{"compound": "gas-phase conversion of AlH(CH₃)₂ to AlH(SiH₃)(CH₃) via silylation by SiH₄ with release of CH₄", "method": "transition-state theory with Eckart tunneling on CCSD(T)//ωB97X-D3(BJ)", "remark": "not checked against measurements", "log10 of the rate constant in cm³ molecule⁻¹ s⁻¹ (100 °C, high-pressure limit)": -31.9, "log10 of the rate constant in cm³ molecule⁻¹ s⁻¹ (200 °C, high-pressure limit)": -27.9, "log10 of the rate constant in cm³ molecule⁻¹ s⁻¹ (300 °C, high-pressure limit)": -25.2, "log10 of the rate constant in cm³ molecule⁻¹ s⁻¹ (400 °C, high-pressure limit)": -23.3}
{"compound": "the gas-phase reaction Hf(CH3O)3Cp + Si(OH)2(OSiH3)2 → Hf(OSi(OH)(OSiH3)2)(CH3O)2Cp + CH3OH", "system": "second reactant: a molecular model of a geminal silanol; surface modeled: silica", "method": "transition-state theory with Eckart tunneling on PBE0-D3(BJ)//ωB97X-D3(BJ)", "remark": "not checked against measurements; overstated, as the saddle lies below the reactants", "log10 of the rate constant in cm³ molecule⁻¹ s⁻¹ (100 °C, high-pressure limit)": -13.1, "log10 of the rate constant in cm³ molecule⁻¹ s⁻¹ (200 °C, high-pressure limit)": -14.3, "log10 of the rate constant in cm³ molecule⁻¹ s⁻¹ (300 °C, high-pressure limit)": -15.0, "log10 of the rate constant in cm³ molecule⁻¹ s⁻¹ (400 °C, high-pressure limit)": -15.4}
{"compound": "gas-phase reaction WF6 + SiH3OH → W(OSiH3)F5 + HF", "system": "second reactant: a molecular model of a lone silanol, in its smallest model; surface modeled: silica", "method": "transition-state theory with Eckart tunneling on PW6B95-D3(BJ)//ωB97X-D3(BJ)", "remark": "not checked against measurements", "log10 of the rate constant in cm³ molecule⁻¹ s⁻¹ (100 °C, high-pressure limit)": -22.5, "log10 of the rate constant in cm³ molecule⁻¹ s⁻¹ (200 °C, high-pressure limit)": -20.8, "log10 of the rate constant in cm³ molecule⁻¹ s⁻¹ (300 °C, high-pressure limit)": -19.7, "log10 of the rate constant in cm³ molecule⁻¹ s⁻¹ (400 °C, high-pressure limit)": -18.9}
{"compound": "the gas-phase oxidative addition W(CO)5 + HCl → WHCl(CO)5", "method": "transition-state theory with Eckart tunneling on ωB97M-V//ωB97X-D3(BJ)", "remark": "this method missed its lab check on rates; overstated, as the saddle lies below the reactants; may be far slower at low pressure", "log10 of the rate constant in cm³ molecule⁻¹ s⁻¹ (100 °C, high-pressure limit)": -9.6, "log10 of the rate constant in cm³ molecule⁻¹ s⁻¹ (200 °C, high-pressure limit)": -10.0, "log10 of the rate constant in cm³ molecule⁻¹ s⁻¹ (300 °C, high-pressure limit)": -10.4, "log10 of the rate constant in cm³ molecule⁻¹ s⁻¹ (400 °C, high-pressure limit)": -10.6}
{"compound": "gas-phase reaction Si(OCH3)3(CH2CH2CH3) + Si(OH)(NH2)3 → Si(NH2)3(OSi(OCH3)2(CH2CH2CH3)) + CH3OH", "system": "second reactant: a molecular model of a silanol on nitride; surface modeled: silicon nitride", "method": "transition-state theory with Eckart tunneling on PW6B95-D3(BJ)//ωB97X-D3(BJ)", "remark": "not checked against measurements", "log10 of the rate constant in cm³ molecule⁻¹ s⁻¹ (100 °C, high-pressure limit)": -28.0, "log10 of the rate constant in cm³ molecule⁻¹ s⁻¹ (200 °C, high-pressure limit)": -25.8, "log10 of the rate constant in cm³ molecule⁻¹ s⁻¹ (300 °C, high-pressure limit)": -24.4, "log10 of the rate constant in cm³ molecule⁻¹ s⁻¹ (400 °C, high-pressure limit)": -23.3}
{"compound": "gas-phase reaction CH3CH2OH + SiF(OSiH3)3 → HF + Si(OSiH3)3(OCH2CH3)", "system": "second reactant: a molecular model of a fluoride; surface modeled: silica", "method": "transition-state theory with Eckart tunneling on PW6B95-D3(BJ)//ωB97X-D3(BJ)", "remark": "not checked against measurements", "log10 of the rate constant in cm³ molecule⁻¹ s⁻¹ (100 °C, high-pressure limit)": -27.4, "log10 of the rate constant in cm³ molecule⁻¹ s⁻¹ (200 °C, high-pressure limit)": -25.1, "log10 of the rate constant in cm³ molecule⁻¹ s⁻¹ (300 °C, high-pressure limit)": -23.5, "log10 of the rate constant in cm³ molecule⁻¹ s⁻¹ (400 °C, high-pressure limit)": -22.3}
{"compound": "the gas-phase reaction HfI4 + cyclo[OSiH2OSiH2OSiH2OSiH2] → Hf(OSiH2OSiH2OSiH2OSiH2I)I3", "system": "second reactant: a molecular model of a siloxane ring of four Si; surface modeled: silica", "method": "transition-state theory with Eckart tunneling on PBE0-D3(BJ)//ωB97X-D3(BJ)", "remark": "not checked against measurements; another of the model's groups binds in the highest saddle, which may lie too low", "log10 of the rate constant in cm³ molecule⁻¹ s⁻¹ (100 °C, high-pressure limit)": -21.9, "log10 of the rate constant in cm³ molecule⁻¹ s⁻¹ (200 °C, high-pressure limit)": -20.6, "log10 of the rate constant in cm³ molecule⁻¹ s⁻¹ (300 °C, high-pressure limit)": -19.8, "log10 of the rate constant in cm³ molecule⁻¹ s⁻¹ (400 °C, high-pressure limit)": -19.1}
{"compound": "gas-phase reaction HfCp2Cl2 + cyclo[NHSiH2NHSiH2] → Hf(NHSiH2NHSiH2(cyclo[CHCHCHCHCH]))CpCl2", "system": "second reactant: a molecular model of a silazane ring of two Si; surface modeled: silicon nitride", "method": "transition-state theory with Eckart tunneling on PBE0-D3(BJ)//ωB97X-D3(BJ)", "remark": "not checked against measurements; a structure keeps a stray imaginary mode", "log10 of the rate constant in cm³ molecule⁻¹ s⁻¹ (100 °C, high-pressure limit)": -28.3, "log10 of the rate constant in cm³ molecule⁻¹ s⁻¹ (200 °C, high-pressure limit)": -25.7, "log10 of the rate constant in cm³ molecule⁻¹ s⁻¹ (300 °C, high-pressure limit)": -24.0, "log10 of the rate constant in cm³ molecule⁻¹ s⁻¹ (400 °C, high-pressure limit)": -22.8}
{"compound": "gas-phase ligand exchange NbH3Cp2 + Al(CH3)3 → NbH2(CH3)Cp2 + AlH(CH3)2", "method": "transition-state theory with Eckart tunneling on ωB97M-V//ωB97X-D3(BJ)", "remark": "not checked against measurements", "log10 of the rate constant in cm³ molecule⁻¹ s⁻¹ (100 °C, high-pressure limit)": -31.8, "log10 of the rate constant in cm³ molecule⁻¹ s⁻¹ (200 °C, high-pressure limit)": -28.3, "log10 of the rate constant in cm³ molecule⁻¹ s⁻¹ (300 °C, high-pressure limit)": -26.0, "log10 of the rate constant in cm³ molecule⁻¹ s⁻¹ (400 °C, high-pressure limit)": -24.4}
{"compound": "gas-phase conversion of ZrCl₄ to Zr(SiH₃)Cl₃ via silylation by SiH₄ with release of HCl", "method": "transition-state theory with Eckart tunneling on PW6B95-D3(BJ)//ωB97X-D3(BJ)", "remark": "not checked against measurements", "log10 of the rate constant in cm³ molecule⁻¹ s⁻¹ (100 °C, high-pressure limit)": -39.4, "log10 of the rate constant in cm³ molecule⁻¹ s⁻¹ (200 °C, high-pressure limit)": -33.6, "log10 of the rate constant in cm³ molecule⁻¹ s⁻¹ (300 °C, high-pressure limit)": -29.8, "log10 of the rate constant in cm³ molecule⁻¹ s⁻¹ (400 °C, high-pressure limit)": -27.0}
{"compound": "gas-phase oxidative addition Rh(C2H4)(acac) + NH3 → RhH(C2H4)(acac)(NH2)", "system": "acac: acetylacetonate", "method": "transition-state theory with Eckart tunneling on ωB97M-V//ωB97X-D3(BJ)", "remark": "this method missed its lab check on rates; may be far slower at low pressure; the pair may be trapped as a complex", "log10 of the rate constant in cm³ molecule⁻¹ s⁻¹ (100 °C, high-pressure limit)": -15.7, "log10 of the rate constant in cm³ molecule⁻¹ s⁻¹ (200 °C, high-pressure limit)": -15.3, "log10 of the rate constant in cm³ molecule⁻¹ s⁻¹ (300 °C, high-pressure limit)": -14.9, "log10 of the rate constant in cm³ molecule⁻¹ s⁻¹ (400 °C, high-pressure limit)": -14.7}
{"compound": "gas-phase reaction HF + SiH(OSiH3)3 → H2 + SiF(OSiH3)3", "system": "second reactant: a molecular model of a hydride; surface modeled: silica", "method": "transition-state theory with Eckart tunneling on PW6B95-D3(BJ)//ωB97X-D3(BJ)", "remark": "not checked against measurements", "log10 of the rate constant in cm³ molecule⁻¹ s⁻¹ (100 °C, high-pressure limit)": -29.0, "log10 of the rate constant in cm³ molecule⁻¹ s⁻¹ (200 °C, high-pressure limit)": -25.6, "log10 of the rate constant in cm³ molecule⁻¹ s⁻¹ (300 °C, high-pressure limit)": -23.4, "log10 of the rate constant in cm³ molecule⁻¹ s⁻¹ (400 °C, high-pressure limit)": -21.8}
{"compound": "gas-phase conversion of NbCl₅ to NbCl₄I via protonolysis by HI with release of HCl", "method": "transition-state theory with Eckart tunneling on ωB97M-V//ωB97X-D3(BJ)", "remark": "this method missed its lab check on rates", "log10 of the rate constant in cm³ molecule⁻¹ s⁻¹ (100 °C, high-pressure limit)": -18.1, "log10 of the rate constant in cm³ molecule⁻¹ s⁻¹ (200 °C, high-pressure limit)": -17.0, "log10 of the rate constant in cm³ molecule⁻¹ s⁻¹ (300 °C, high-pressure limit)": -16.3, "log10 of the rate constant in cm³ molecule⁻¹ s⁻¹ (400 °C, high-pressure limit)": -15.7}
{"compound": "gas-phase conversion of WCl₅ to W(SiHCl₂)Cl₄ via silylation by SiH₂Cl₂ with release of HCl", "method": "transition-state theory with Eckart tunneling on ωB97M-V//ωB97X-D3(BJ)", "remark": "not checked against measurements; strong spin-orbit coupling is left out", "log10 of the rate constant in cm³ molecule⁻¹ s⁻¹ (100 °C, high-pressure limit)": -32.7, "log10 of the rate constant in cm³ molecule⁻¹ s⁻¹ (200 °C, high-pressure limit)": -28.9, "log10 of the rate constant in cm³ molecule⁻¹ s⁻¹ (300 °C, high-pressure limit)": -26.3, "log10 of the rate constant in cm³ molecule⁻¹ s⁻¹ (400 °C, high-pressure limit)": -24.5}
{"compound": "gas-phase abstraction reaction of H atoms with SnCl₄ to give SnCl₃ and HCl", "method": "transition-state theory with Eckart tunneling on PBE0-D3(BJ)//ωB97X-D3(BJ)", "log10 of the rate constant in cm³ molecule⁻¹ s⁻¹ (100 °C, high-pressure limit)": -11.8, "log10 of the rate constant in cm³ molecule⁻¹ s⁻¹ (200 °C, high-pressure limit)": -11.4, "log10 of the rate constant in cm³ molecule⁻¹ s⁻¹ (300 °C, high-pressure limit)": -11.2, "log10 of the rate constant in cm³ molecule⁻¹ s⁻¹ (400 °C, high-pressure limit)": -10.9}
{"compound": "oxidative addition step Ir(acac)(CO)₂ (g) + NH₃ (g) → IrH(acac)(NH₂)(CO)₂ (g)", "system": "acac: acetylacetonate", "method": "transition-state theory with Eckart tunneling on r²SCAN-D4//ωB97X-D3(BJ)", "remark": "the same calculation in ωB97M-V missed its lab check on rates; may be far slower at low pressure", "log10 of the rate constant in cm³ molecule⁻¹ s⁻¹ (100 °C, high-pressure limit)": -32.1, "log10 of the rate constant in cm³ molecule⁻¹ s⁻¹ (200 °C, high-pressure limit)": -28.0, "log10 of the rate constant in cm³ molecule⁻¹ s⁻¹ (300 °C, high-pressure limit)": -25.2, "log10 of the rate constant in cm³ molecule⁻¹ s⁻¹ (400 °C, high-pressure limit)": -23.2}
{"compound": "gas-phase oxidative addition Mo(CH2CHCH2)Cp(CO) + SiH2Cl2 → Mo(CH2CHCH2)(SiH2Cl)CpCl(CO)", "method": "transition-state theory with Eckart tunneling on PBE0-D3(BJ)//ωB97X-D3(BJ)", "remark": "the same calculation in ωB97M-V missed its lab check on rates; part of the path wasn't followed, so the barrier may be higher; overstated, as the saddle lies below the reactants; may be far slower at low pressure", "log10 of the rate constant in cm³ molecule⁻¹ s⁻¹ (100 °C, high-pressure limit)": -12.3, "log10 of the rate constant in cm³ molecule⁻¹ s⁻¹ (200 °C, high-pressure limit)": -13.1, "log10 of the rate constant in cm³ molecule⁻¹ s⁻¹ (300 °C, high-pressure limit)": -13.6, "log10 of the rate constant in cm³ molecule⁻¹ s⁻¹ (400 °C, high-pressure limit)": -14.0}
{"compound": "the gas-phase silylation SiH2Cl2 + SiH4 → SiH3SiH2Cl + HCl", "method": "transition-state theory with Eckart tunneling on PBE0-D3(BJ)//ωB97X-D3(BJ)", "remark": "not checked against measurements", "log10 of the rate constant in cm³ molecule⁻¹ s⁻¹ (100 °C, high-pressure limit)": -41.8, "log10 of the rate constant in cm³ molecule⁻¹ s⁻¹ (200 °C, high-pressure limit)": -35.6, "log10 of the rate constant in cm³ molecule⁻¹ s⁻¹ (300 °C, high-pressure limit)": -31.5, "log10 of the rate constant in cm³ molecule⁻¹ s⁻¹ (400 °C, high-pressure limit)": -28.6}
{"compound": "gas-phase abstraction reaction of H atoms with IrCl(CO)₃ to give Ir(CO)₃ and HCl", "method": "transition-state theory with Eckart tunneling on PW6B95-D3(BJ)//ωB97X-D3(BJ)", "remark": "not checked against measurements; overstated, as the saddle lies below the reactants; strong spin-orbit coupling is left out", "log10 of the rate constant in cm³ molecule⁻¹ s⁻¹ (100 °C, high-pressure limit)": -8.7, "log10 of the rate constant in cm³ molecule⁻¹ s⁻¹ (200 °C, high-pressure limit)": -8.6, "log10 of the rate constant in cm³ molecule⁻¹ s⁻¹ (300 °C, high-pressure limit)": -8.7, "log10 of the rate constant in cm³ molecule⁻¹ s⁻¹ (400 °C, high-pressure limit)": -8.8}
{"compound": "the gas-phase abstraction Ru(cymene)(chd) + OH → Ru(cyclo[C(CH(CH3)2)CHCHC(CH2)CHCH])(chd) + H2O", "system": "chd: 1,3-cyclohexadiene, cymene: p-cymene", "method": "transition-state theory with Eckart tunneling on PBE0-D3(BJ)//ωB97X-D3(BJ)", "remark": "not checked against measurements; overstated, as the saddle lies below the reactants", "log10 of the rate constant in cm³ molecule⁻¹ s⁻¹ (100 °C, high-pressure limit)": -9.3, "log10 of the rate constant in cm³ molecule⁻¹ s⁻¹ (200 °C, high-pressure limit)": -9.2, "log10 of the rate constant in cm³ molecule⁻¹ s⁻¹ (300 °C, high-pressure limit)": -9.3, "log10 of the rate constant in cm³ molecule⁻¹ s⁻¹ (400 °C, high-pressure limit)": -9.5}
{"compound": "gas-phase ligand-exchange reaction TiCl₄ + SiH₂Cl₂ → TiHCl₃ + SiHCl₃", "method": "transition-state theory with Eckart tunneling on ωB97M-V//ωB97X-D3(BJ)", "remark": "not checked against measurements; part of the path wasn't followed, so the barrier may be higher", "log10 of the rate constant in cm³ molecule⁻¹ s⁻¹ (100 °C, high-pressure limit)": -30.6, "log10 of the rate constant in cm³ molecule⁻¹ s⁻¹ (200 °C, high-pressure limit)": -27.3, "log10 of the rate constant in cm³ molecule⁻¹ s⁻¹ (300 °C, high-pressure limit)": -25.0, "log10 of the rate constant in cm³ molecule⁻¹ s⁻¹ (400 °C, high-pressure limit)": -23.5}
{"compound": "the gas-phase addition MoO2F2 + CH3OH → MoO(CH3O)(OH)F2", "method": "transition-state theory with Eckart tunneling on PBE0-D3(BJ)//ωB97X-D3(BJ)", "remark": "not checked against measurements; may be far slower at low pressure", "log10 of the rate constant in cm³ molecule⁻¹ s⁻¹ (100 °C, high-pressure limit)": -19.7, "log10 of the rate constant in cm³ molecule⁻¹ s⁻¹ (200 °C, high-pressure limit)": -18.7, "log10 of the rate constant in cm³ molecule⁻¹ s⁻¹ (300 °C, high-pressure limit)": -18.0, "log10 of the rate constant in cm³ molecule⁻¹ s⁻¹ (400 °C, high-pressure limit)": -17.4}
{"compound": "the gas-phase reaction C6H5NH2 + cyclo[OSiH2OSiH2OSiH2OSiH2] → C6H5NHSiH2OSiH2OSiH2OSiH2OH", "system": "second reactant: a molecular model of a siloxane ring of four Si; surface modeled: silica", "method": "transition-state theory with Eckart tunneling on PW6B95-D3(BJ)//ωB97X-D3(BJ)", "remark": "not checked against measurements", "log10 of the rate constant in cm³ molecule⁻¹ s⁻¹ (100 °C, high-pressure limit)": -33.8, "log10 of the rate constant in cm³ molecule⁻¹ s⁻¹ (200 °C, high-pressure limit)": -30.1, "log10 of the rate constant in cm³ molecule⁻¹ s⁻¹ (300 °C, high-pressure limit)": -27.6, "log10 of the rate constant in cm³ molecule⁻¹ s⁻¹ (400 °C, high-pressure limit)": -25.8}
{"compound": "the gas-phase reaction Si(CH3)2(N(CH3)2)2 + HOSiH2OSiH2OH → Si(CH3)2(N(CH3)2)(OSiH2OSiH2OH) + HN(CH3)2", "system": "path: proton relay through the neighboring OH; second reactant: a molecular model of a pair of neighbouring silanols; surface modeled: silica", "method": "transition-state theory with Eckart tunneling on PW6B95-D3(BJ)//ωB97X-D3(BJ)", "remark": "not checked against measurements; the direct proton transfer may be lower; a far lower saddle may exist", "log10 of the rate constant in cm³ molecule⁻¹ s⁻¹ (100 °C, high-pressure limit)": -29.4, "log10 of the rate constant in cm³ molecule⁻¹ s⁻¹ (200 °C, high-pressure limit)": -27.2, "log10 of the rate constant in cm³ molecule⁻¹ s⁻¹ (300 °C, high-pressure limit)": -25.8, "log10 of the rate constant in cm³ molecule⁻¹ s⁻¹ (400 °C, high-pressure limit)": -24.7}
{"compound": "the gas-phase oxidative addition Rh(C2H4)2(acac) + SiH4 → RhH(C2H4)2(SiH3)(acac)", "system": "acac: acetylacetonate", "method": "transition-state theory with Eckart tunneling on ωB97M-V//ωB97X-D3(BJ)", "remark": "this method missed its lab check on rates; may be far slower at low pressure", "log10 of the rate constant in cm³ molecule⁻¹ s⁻¹ (100 °C, high-pressure limit)": -17.7, "log10 of the rate constant in cm³ molecule⁻¹ s⁻¹ (200 °C, high-pressure limit)": -16.8, "log10 of the rate constant in cm³ molecule⁻¹ s⁻¹ (300 °C, high-pressure limit)": -16.2, "log10 of the rate constant in cm³ molecule⁻¹ s⁻¹ (400 °C, high-pressure limit)": -15.7}
{"compound": "gas-phase protolysis NiCp2 + CH3OH → Ni(CH3O)Cp + CpH", "method": "transition-state theory with Eckart tunneling on r²SCAN-D4//ωB97X-D3(BJ)", "remark": "the same calculation in ωB97M-V missed its lab check on rates", "log10 of the rate constant in cm³ molecule⁻¹ s⁻¹ (100 °C, high-pressure limit)": -24.9, "log10 of the rate constant in cm³ molecule⁻¹ s⁻¹ (200 °C, high-pressure limit)": -22.5, "log10 of the rate constant in cm³ molecule⁻¹ s⁻¹ (300 °C, high-pressure limit)": -20.9, "log10 of the rate constant in cm³ molecule⁻¹ s⁻¹ (400 °C, high-pressure limit)": -19.8}
{"compound": "gas-phase silylation SiHCl3 + SiHCl3 → Si2Cl6 + H2", "method": "transition-state theory with Eckart tunneling on CCSD(T)//ωB97X-D3(BJ)", "remark": "not checked against measurements", "log10 of the rate constant in cm³ molecule⁻¹ s⁻¹ (100 °C, high-pressure limit)": -57.4, "log10 of the rate constant in cm³ molecule⁻¹ s⁻¹ (200 °C, high-pressure limit)": -48.6, "log10 of the rate constant in cm³ molecule⁻¹ s⁻¹ (300 °C, high-pressure limit)": -42.7, "log10 of the rate constant in cm³ molecule⁻¹ s⁻¹ (400 °C, high-pressure limit)": -38.5}
{"compound": "gas-phase ligand exchange Ru(C2H5)Cp(CO)2 + SiH2Cl2 → RuHCp(CO)2 + SiHCl2CH2CH3", "method": "transition-state theory with Eckart tunneling on PBE0-D3(BJ)//ωB97X-D3(BJ)", "remark": "not checked against measurements; part of the path wasn't followed, so the barrier may be higher", "log10 of the rate constant in cm³ molecule⁻¹ s⁻¹ (100 °C, high-pressure limit)": -38.9, "log10 of the rate constant in cm³ molecule⁻¹ s⁻¹ (200 °C, high-pressure limit)": -34.0, "log10 of the rate constant in cm³ molecule⁻¹ s⁻¹ (300 °C, high-pressure limit)": -30.8, "log10 of the rate constant in cm³ molecule⁻¹ s⁻¹ (400 °C, high-pressure limit)": -28.5}
{"compound": "gas-phase conversion of SiBr₄ to SiBr₃I via protonolysis by HI with release of HBr", "method": "transition-state theory with Eckart tunneling on PBE0-D3(BJ)//ωB97X-D3(BJ)", "remark": "the same calculation in ωB97M-V missed its lab check on rates", "log10 of the rate constant in cm³ molecule⁻¹ s⁻¹ (100 °C, high-pressure limit)": -34.6, "log10 of the rate constant in cm³ molecule⁻¹ s⁻¹ (200 °C, high-pressure limit)": -30.0, "log10 of the rate constant in cm³ molecule⁻¹ s⁻¹ (300 °C, high-pressure limit)": -26.9, "log10 of the rate constant in cm³ molecule⁻¹ s⁻¹ (400 °C, high-pressure limit)": -24.7}
{"compound": "the gas-phase ligand exchange TiBr4 + Zn(C2H5)2 → Ti(C2H5)Br3 + Zn(C2H5)Br", "method": "transition-state theory with Eckart tunneling on PW6B95-D3(BJ)//ωB97X-D3(BJ)", "remark": "not checked against measurements; part of the path wasn't followed, so the barrier may be higher; overstated, as the saddle lies below the reactants", "log10 of the rate constant in cm³ molecule⁻¹ s⁻¹ (100 °C, high-pressure limit)": -14.2, "log10 of the rate constant in cm³ molecule⁻¹ s⁻¹ (200 °C, high-pressure limit)": -14.5, "log10 of the rate constant in cm³ molecule⁻¹ s⁻¹ (300 °C, high-pressure limit)": -14.6, "log10 of the rate constant in cm³ molecule⁻¹ s⁻¹ (400 °C, high-pressure limit)": -14.6}
{"compound": "gas-phase conversion of BBr₃ to BBr₂SiH₃ via silylation by Si₂H₆ with release of SiH₃Br", "method": "transition-state theory with Eckart tunneling on PW6B95-D3(BJ)//ωB97X-D3(BJ)", "remark": "not checked against measurements", "log10 of the rate constant in cm³ molecule⁻¹ s⁻¹ (100 °C, high-pressure limit)": -32.0, "log10 of the rate constant in cm³ molecule⁻¹ s⁻¹ (200 °C, high-pressure limit)": -28.4, "log10 of the rate constant in cm³ molecule⁻¹ s⁻¹ (300 °C, high-pressure limit)": -26.0, "log10 of the rate constant in cm³ molecule⁻¹ s⁻¹ (400 °C, high-pressure limit)": -24.3}
{"compound": "gas-phase ligand-exchange reaction CuI + SiH₂Cl₂ → CuCl + SiH₂ClI", "method": "transition-state theory with Eckart tunneling on ωB97M-V//ωB97X-D3(BJ)", "remark": "not checked against measurements", "log10 of the rate constant in cm³ molecule⁻¹ s⁻¹ (100 °C, high-pressure limit)": -17.8, "log10 of the rate constant in cm³ molecule⁻¹ s⁻¹ (200 °C, high-pressure limit)": -16.7, "log10 of the rate constant in cm³ molecule⁻¹ s⁻¹ (300 °C, high-pressure limit)": -16.2, "log10 of the rate constant in cm³ molecule⁻¹ s⁻¹ (400 °C, high-pressure limit)": -15.8}